Calculated properties

- La3Ir7Rh2 in R-3m, #166: SG4 (remark: doubtful: it includes the strain energy of another functional's geometry) formation energy -0.5 eV/atom
- Rb4CuSi2O7 in P-1, neutral O interstitial, 28-atom cell: optPBE-vdW total magnetic moment per cell 2.006 Bohr magnetons, largest local spin magnetic moment μ_spin 0.528 Bohr magnetons
- Sr3CaAl8 in P3m1, neutral N interstitial, 36-atom cell, from the pure elements: PBEsol formation enthalpy -0.8 eV
- Ti4InC2P in P-6m2, #187, (11-20) surface, t_film = 7.8 Å: LDA E_vac − EF 4.0 eV
- In2Ga2AlN5 in Cm, #8, substitutional C on the N site (CN) (next to 2 Ga and 2 In), on 1 of 25 sublattice sites: EV93 total magnetic moment per cell 1 Bohr magnetons, largest local spin magnetic moment μ_spin 0.261 Bohr magnetons
- LaYPdCu in F-43m, #216, (110) surface, t_film = 5.0 Å: optPBE-vdW electronic DOS in a window of about ±0.2 eV centered on the Fermi energy 1.024 states/eV per atom
- CsNaMg2Sb2 in P4mm, #99, neutral missing Sb atom (VSb) (site 2 of 2), 24-site supercell, all Δμ = 0 relative to the elemental phases: optB88-vdW (remark: doubtful: it includes the strain energy of another functional's geometry) formation enthalpy 2.9 eV
- Ru2NiAgAl6 in C2, Zn substituting for Al (site 4 of 6), 1 in 18: HSE06 (remark: doubtful: it includes the strain energy of another functional's geometry) ΔE_sub 0.8 eV
- FeIr6Pt in P4/mmm, neutral Ir vacancy (next to 8 Ir and 4 Pt), 32-atom cell, from the pure elements: SevenNet-0 (machine-learned potential) formation enthalpy 0.9 eV
- GeBiTe3 in P-31m: MACE-MPA-0+D3(BJ) (machine-learned potential) formation energy -0.2 eV/atom
- SnGe3Se3Te in R3m, #160, (11-20) surface, t_film = 4.0 Å: LDA calculated minimum direct band gap 0.913 eV
- Mn4FePtNi4 in P4/m, #83, (110) surface, t_film = 18.8 Å: HSE06 electronic DOS in a window of about ±0.2 eV centered on the Fermi energy 0.191 states/eV per atom, electron spin polarization in an energy window around EF 11.82 %, largest local spin magnetic moment μ_spin 4.272 Bohr magnetons
- Pt2Cu, (001) surface slab, t ≈ 11 Å, outermost Pt atoms replaced with Pd: vdW-DF3-opt1 electronic DOS in a window of about ±0.2 eV centered on the Fermi energy 1.247 states/eV per atom
- Mg3ZnTe4 in Cm: MACE-MPA-0 (machine-learned potential) ω_max(Γ) of the simulation cell 257.3 cm^-1
- Pb6S2Te3Se in C2: GW (G0W0@r2SCAN) calculated E_gap 0.8 eV
- Au3InSb2 in I4/mmm, #139: PET-OMAD-S (machine-learned potential) formation energy 0.0 eV/atom